Computed values

GGA-PBEsol gives Sc4SnC2Se (space group P-6m2) a cell volume per atom of 16.9 Å³ per atom.
r²SCAN+D3(BJ) gives ordered Sn0.5Si0.5SSe (space group P1) an electron effective mass of 0.30 mₑ.
PBEsol+DMFT predicts that Fe incorporated on the Co sublattice in LaCoAs2 (space group C2/m) (1 out of 8) has a long-time d-shell moment in the paramagnet (maximum over sites) of 1.425 μB and a max. instantaneous d moment of 2.193 μB.
PET-MAD-S 1.6+D3(BJ) (machine-learned potential) predicts that a free-standing 2D crystal of MgSb2F8 (space group C2/m) (1L) has a formation energy per atom of -2.77 eV/atom.
GGA-PBEsol predicts that Y incorporated on the La sublattice (site 2 of 2) in La6RuIr2Rh (space group R3) (1 out of 18) has a substitution energy E_sub of -0.05 eV.
HSE predicts that the (100) surface of TaVMo (space group P4/nmm) (7.8 Å film) has a calculated electronic band gap of 0.00 eV.
GGA-PBEsol predicts that a neutral Zr vacancy in ZrTa3C4 (space group R-3m) (32-atom cell) has an electronic density of states near the Fermi level (within about 0.4 eV) of 0.285 states/eV per atom.
GGA-PBEsol gives the (110) surface of Mg5La2Y (space group I4/mmm) (5.2 Å film) an E_vac − E_F of 3.42 eV.
DFT-LDA gives Hg incorporated on the Cd sublattice (next to 2 S and 2 Se) in Cd5ZnS4Se2 (space group Pmm2) (1 out of 20) (remark: doubtful: it includes the strain energy of another functional's geometry) a substitution energy E_sub of 0.75 eV.
r²SCAN predicts that Zn substituting for Ga (site 1 of 3) in Y2Cu3InGa4 (space group C222) (1 in 12) has an electronic density of states near the Fermi level (within about 0.4 eV) of 0.363 states/eV per atom.
MS0 predicts that a neutral Mg-on-Hg antisite (next to 3 S and 1 Se) in ordered Mg0.25Hg0.75S0.75Se0.25 (space group R3m) (32-atom cell, μ_i = μ_i(pure element)) (remark: doubtful: it includes the strain energy of another functional's geometry) has a defect formation energy of -2.71 eV.
Measurements on bulk CeSb (Fm-3m) find a band gap of 0 eV (a metal, no gap). PBEsol+SOC gives the (0 0 1) surface plane of rock-salt cerium monoantimonide (12.5 Å slab) a calculated electronic band gap of 0.00 eV.
r²SCAN+SOC gives the (1 1 0) surface plane of ordered YGa0.2Al0.8 (space group P4/mmm) (10.1 Å slab) (remark: doubtful: it includes the strain energy of another functional's geometry) a surface energy of 1.12 J m-2.
r²SCAN+rVV10 predicts that MgScS2 (space group R-3m) has a formation energy per atom of -1.91 eV/atom.
HSE predicts that a neutral C vacancy (next to 3 Ta and 3 Ti) in Ta2Ti3C5 (space group R-3m) (40-atom cell) has an electronic density of states near the Fermi level (within about 0.4 eV) of 0.206 states/eV per atom.
r²SCAN predicts that the (1 0 0) surface plane of K2CaSn2S4 (space group C2/m) (6.5 Å slab) has an E_vac − E_CBM of 2.28 eV.